Computed values

[r2SCAN+rVV10] Bi3InS6 (space group P21/m): net moment = 0.00 μB per atom
[r²SCAN] cubic Mo3TiN4 (space group Pm-3m): net moment = 0.07 μB per atom
[r²SCAN] orthorhombic CoLu2Ge6 (space group Amm2): net moment = 0.00 μB per atom
[r²SCAN] Y2Ir3Si (space group R-3m): net moment = 0.00 μB per atom
[r2SCAN+rVV10] monoclinic MgTeO4 (space group P2/c): net moment = 0.00 μB per atom
[GGA-PBEsol] rhombohedral TiHf3N4 (space group R-3m): net moment = 0.00 μB per atom
[r²SCAN] CaCdSi2P4 (space group C2): net moment = 0.00 μB per atom
[r2SCAN+rVV10] monoclinic La3Sb3N (space group C2/m): net moment = 0.00 μB per atom
[r²SCAN] orthorhombic AlCdAgTe3 (space group C222): net moment = 0.00 μB per atom
[r²SCAN] tetragonal ZnCd4S5 (space group I-4): net moment = 0.00 μB per atom
[HSE] triclinic Mo2AlLiO8 (space group P-1): net moment = 0.00 μB per atom
[r2SCAN+U+rVV10] orthorhombic ScTe2 (space group Pnma): net moment = 0.00 μB per atom
[r2SCAN+rVV10] RbIn3S5 (space group P2/m): net moment = 0.00 μB per atom
[r2SCAN+rVV10] scheelite-type MoPbO4: net moment = 0.00 μB per atom
[HSE] MgHgTe2 (space group P-4m2): net moment = 0.00 μB per atom
[r²SCAN] tetragonal Cu2Mg4Ca (space group P42/mnm): net moment = 0.00 μB per atom